First-principles data

- HfZrO₄ (HZO) (space group Pc), (Mg(Hf)–Si(Hf)) defect complex, alloy with ordered site occupancies, energetically preferred defect structure taken separately for each charge: r2SCAN (remark: not checked against measurements) trace of the relaxation volume tensor for q = -2, EF at the VBM 7.5 Å³, V_rel (q = -2, EF = CBM) 3.3 Å³, sensitivity of the defect formation energy to biaxial tensile strain in the (001) plane, charge state -2, electron chemical potential at the VBM -150 meV/%, strain derivative of the defect formation energy under uniaxial tension along [100], charge state -2, Fermi level at the VBM -29 meV/%
- zincblende indium(III) phosphide, (Be(In)–Si(In)) defect complex, lowest-energy structure taken separately for each charge: DD-r²SCAN relaxation volume in charge state 0 -40.6 Å³, minimum dE_f/dε over defect orientations for biaxial tensile strain in the (001) plane, charge state 0 161 meV/%, maximum dE_f/dε over defect orientations for biaxial tensile strain in the (001) plane, charge state 0 170 meV/%, minimum ∂E_form/∂ε over orientations, uniaxial tension along [110] with lateral relaxation, charge state 0 78 meV/%, dE_f/dε for uniaxial stress ∥ [110] (ε > 0 in tension, q = 0, max. over orientations) 84 meV/%
- quartz (silicon dioxide) (space group P3₂21), (Zr(Si)–v(Si)) defect complex, lowest-energy structure taken separately for each charge: HSE06 (remark: not checked against measurements) relaxation volume in charge state 0 3.3 Å³, dE_f/dε for biaxial strain in the (001) plane, tension positive, q = 0 -61 meV/%, minimum ∂E_form/∂ε over orientations, uniaxial tension along [100] with lateral relaxation, charge state 0 -58 meV/%, dE_f/dε for uniaxial stress ∥ [100] (ε > 0 in tension, q = 0, max. over orientations) -12 meV/%
- zincblende zinc(II) sulfide (space group F-43m), S(Zn) center, lowest-energy structure taken separately for each charge: r2SCAN (remark: not checked against measurements) trace of the relaxation volume tensor for q = +1, EF at the VBM 15.1 Å³, V_rel (q = +1, EF = CBM) 24.5 Å³, minimum dE_f/dε over defect orientations for biaxial tensile strain in the (001) plane, q = +1, EF at the VBM -86 meV/%, maximum dE_f/dε over defect orientations for biaxial tensile strain in the (001) plane, q = +1, EF at the VBM -8 meV/%, rate of change of the formation energy with uniaxial-stress tensile strain along [110], q = +1, Fermi energy at the valence band edge, lowest value over orientations -44 meV/%, upper limit over orientations of the formation energy vs. tensile strain slope, uniaxial stress along [110], charge +1, Fermi energy at the valence band edge 34 meV/%
- rhombohedral lanthanum aluminum oxide, (Hf(Al)–Sr(La)) defect complex, lowest-energy structure taken separately for each charge: HSEsol (remark: rough, as the host's stress is far from linear; not checked against measurements) trace of the relaxation volume tensor for q = +2, EF at the VBM 17.2 Å³, V_rel (q = +2, EF = CBM) 13.6 Å³
- c-silicon, (Ga(Si)–Feᵢ) defect complex, lowest-energy structure taken separately for each charge: HSE06 relaxation volume in charge state 0 7.9 Å³, dE_f/dε for biaxial strain in the (001) plane, tension positive, q = 0 -61 meV/%, minimum ∂E_form/∂ε over orientations, uniaxial tension along [110] with lateral relaxation, charge state 0 -34 meV/%, dE_f/dε for uniaxial stress ∥ [110] (ε > 0 in tension, q = 0, max. over orientations) -22 meV/%
- OsAl (space group Pm-3m), Ar trapped at a vacancy of Os, Ar next to 8 Al and 6 Os: r2SCAN (remark: rough, from a coarse k-mesh) V_rel 11.7 Å³
- zincblende gallium(III) phosphide, Pd(Ga) center, lowest-energy structure taken separately for each charge: HSE06 (remark: the spin is unsure; not checked against measurements) relaxation volume in charge state 0 -0.7 Å³, dE_f/dε for biaxial strain in the (001) plane, tension positive, q = 0 4 meV/%, formation energy change per unit tensile strain under [110] uniaxial stress, defect charge 0 2 meV/%
- monoclinic gallia, (Hf(Ga)–Zn(Ga)) defect complex, lowest-energy structure taken separately for each charge: HSE06 (remark: not checked against measurements) relaxation volume in charge state 0 11.7 Å³, dE_f/dε for biaxial strain in the (001) plane, tension positive, q = 0 -180 meV/%, formation energy change per unit tensile strain under [100] uniaxial stress, defect charge 0 -41 meV/%
- argutite (germanium oxide), Ir(Ge) center, lowest-energy structure taken separately for each charge: r2SCAN (remark: not checked against measurements) trace of the relaxation volume tensor for q = -1, EF at the VBM 7.0 Å³, V_rel (q = -1, EF = CBM) -1.3 Å³, sensitivity of the defect formation energy to biaxial tensile strain in the (001) plane, charge state -1, electron chemical potential at the VBM -84 meV/%, strain derivative of the defect formation energy under uniaxial tension along [100], charge state -1, Fermi level at the VBM -22 meV/%
- wurtzite GaN (space group P63mc), Cd on Ga's site next to Zn on Ga's site, in its lowest form at each charge: r2SCAN (remark: not checked against measurements) trace of the relaxation volume tensor for q = -1, EF at the VBM 9.6 Å³, V_rel (q = -1, EF = CBM) 3.9 Å³, sensitivity of the defect formation energy to biaxial tensile strain in the (001) plane, charge state -1, electron chemical potential at the VBM -116 meV/%, rate of change of the formation energy with uniaxial-stress tensile strain along [100], q = -1, Fermi energy at the valence band edge, lowest value over orientations -67 meV/%, upper limit over orientations of the formation energy vs. tensile strain slope, uniaxial stress along [100], charge -1, Fermi energy at the valence band edge 4 meV/%
- α-aluminium oxide (space group R-3c), (Hf(Al)–Y(Al)) defect complex, lowest-energy structure taken separately for each charge: HSE06 (remark: not checked against measurements) relaxation volume in charge state 0 25.1 Å³
- zincblende gallium(III) arsenide (space group F-43m), Ru(Ga) center, lowest-energy structure taken separately for each charge: HSE06 (remark: the spin is unsure) trace of the relaxation volume tensor for q = -1, EF at the VBM -1.8 Å³, V_rel (q = -1, EF = CBM) -20.6 Å³, sensitivity of the defect formation energy to biaxial tensile strain in the (001) plane, charge state -1, electron chemical potential at the VBM 9 meV/%, rate of change of the formation energy with uniaxial-stress tensile strain along [110], q = -1, Fermi energy at the valence band edge, lowest value over orientations -18 meV/%, upper limit over orientations of the formation energy vs. tensile strain slope, uniaxial stress along [110], charge -1, Fermi energy at the valence band edge 27 meV/%
- ZrSiO4 (space group I41/amd), F on O's site next to La on Zr's site, in its lowest form at each charge: HSEsol (remark: not checked against measurements) trace of the relaxation volume tensor for q = +1, EF at the VBM 17.3 Å³, V_rel (q = +1, EF = CBM) 21.4 Å³
- BN (space group F-43m), Be on B's site next to a vacancy of B, in its lowest form at each charge: DD-r²SCAN (remark: the pair may not be bound; not checked against measurements) trace of the relaxation volume tensor for q = -2, EF at the VBM 4.9 Å³, V_rel (q = -2, EF = CBM) 3.7 Å³, minimum dE_f/dε over defect orientations for biaxial tensile strain in the (001) plane, q = -2, EF at the VBM -241 meV/%, maximum dE_f/dε over defect orientations for biaxial tensile strain in the (001) plane, q = -2, EF at the VBM -149 meV/%, rate of change of the formation energy with uniaxial-stress tensile strain along [110], q = -2, Fermi energy at the valence band edge, lowest value over orientations -164 meV/%, upper limit over orientations of the formation energy vs. tensile strain slope, uniaxial stress along [110], charge -2, Fermi energy at the valence band edge -55 meV/%
- orthorhombic ReAl₆ (space group Cmcm), rearranged defect that replaces one Al with Cl: r2SCAN relaxation volume in a 224-site supercell 3.0 Å³, minimum interatomic distance between the defect atom and Al 2.47 angstrom
- trigonal Ta₂N (ditantalum nitride) (space group P-31m), Heᵢ center, lowest-energy site, He coordinated by 3 Ta and 3 N: r2SCAN (remark: rough, from a coarse k-mesh) V_rel 4.2 Å³
- CoSi2 (space group Fm-3m), interstitial Mo next to a vacancy of Co, in a hole beside the vacant site: r2SCAN relaxation volume in a 192-site supercell 12.1 Å³, minimum interatomic distance between the defect atom and Si 2.40 angstrom, Mo–vacancy-centre distance 2.53 angstrom, Bader net charge of the molybdenum atom forming the defect 0.12 e
- cubic ZnTe (zinc telluride) (space group F-43m), (v(Zn)–Hᵢ) defect complex, lowest-energy structure taken separately for each charge: DD-r²SCAN (remark: not checked against measurements) relaxation volume in charge state 0 -5.4 Å³, minimum dE_f/dε over defect orientations for biaxial tensile strain in the (001) plane, charge state 0 -8 meV/%, maximum dE_f/dε over defect orientations for biaxial tensile strain in the (001) plane, charge state 0 27 meV/%, minimum ∂E_form/∂ε over orientations, uniaxial tension along [110] with lateral relaxation, charge state 0 -16 meV/%, dE_f/dε for uniaxial stress ∥ [110] (ε > 0 in tension, q = 0, max. over orientations) 27 meV/%
- rutile SnO2 (space group P42/mnm), Rh on Sn's site, in its lowest form at each charge: HSE06 (remark: not checked against measurements) trace of the relaxation volume tensor for q = -1, EF at the VBM -2.2 Å³, V_rel (q = -1, EF = CBM) -11.0 Å³, sensitivity of the defect formation energy to biaxial tensile strain in the (001) plane, charge state -1, electron chemical potential at the VBM 33 meV/%, strain derivative of the defect formation energy under uniaxial tension along [100], charge state -1, Fermi level at the VBM 7 meV/%
- wurtzite aluminum nitride, (Ga(Al)–S(N)) defect complex, lowest-energy structure taken separately for each charge: r2SCAN (remark: not checked against measurements) trace of the relaxation volume tensor for q = -1, EF at the VBM 20.1 Å³, V_rel (q = -1, EF = CBM) 13.3 Å³, sensitivity of the defect formation energy to biaxial tensile strain in the (001) plane, charge state -1, electron chemical potential at the VBM -425 meV/%, rate of change of the formation energy with uniaxial-stress tensile strain along [100], q = -1, Fermi energy at the valence band edge, lowest value over orientations -157 meV/%, upper limit over orientations of the formation energy vs. tensile strain slope, uniaxial stress along [100], charge -1, Fermi energy at the valence band edge -149 meV/%
- cubic Co (cobalt) (space group Fm-3m), Sᵢ center, FM, lowest-energy site, S coordinated by 6 Co: RPBE (remark: rough, from a coarse k-mesh) V_rel 15.3 Å³
- trigonal Al₃Ni₂ (space group P-3m1), one extra Si atom, Al-site kick-out, with the displaced Al kept in the cell: r2SCAN relaxation volume in a 180-site supercell 4.6 Å³, minimum interatomic distance between the defect atom and Ni 2.30 angstrom, Bader net charge of the silicon atom forming the defect 0.00 e
- tetragonal MoSi₂ (molybdenum disilicide) (space group I4/mmm), interstitial P diffusion, kick-out of Si by P, highest saddle point for 3D diffusion, P coordinated by 2 Si and 4 Mo, host Si atoms displaced from their lattice sites: r2SCAN (remark: rough, from a coarse k-mesh) V_rel 24.4 Å³